CoNiF<sub>4</sub> [Cmmm], +3.6% biaxial strain in (001), no Poisson relaxation
functional: LDA (VWN)+U
magnetic moment: 0.2 μ_B/atom

Ir3CoO6 [Cmmm]
functional: DFT (r2SCAN)
magnetic moment: 0.3 μ_B/atom

KCsClI [P4/mmm]
functional: DFT (PBEsol)
remark: doubtful
hole effective mass (harmonic mean over directions): 0.979 m₀

NaAgSe [I4/mmm]
functional: DFT (r2SCAN)
hole effective mass (harmonic mean over directions): 0.963 m₀